When a substrate-free HfO2 film with a thickness of 4 cation layers, cut parallel to the (011) plane of the polar Pca21 crystal (polar axis c, bare) is calculated with LDA on r2SCAN+rVV10 geometries (remark: not checked against measurements; it may have no barrier to the lower form; only metastable), the ΔE_vac (P+ surface minus P− surface) is -0.61 eV.